Formula & Space group & Method & Remark & Alloy formation enthalpy from the R3m parent compounds Ta2Nb2C3 and Ta2Mo2C3 [meV atom⁻¹] \\
\hline
MoNb3Ta4C6 & Pm & PBE & doubtful: it includes the strain energy of another functional's geometry & -42.99 \\
Mo3NbTa4C6 & Pm & PBE & doubtful: it includes the strain energy of another functional's geometry & -43.91 \\
Ta2NbMoC3 & Pm & PBE & doubtful: it includes the strain energy of another functional's geometry & -7.981 \\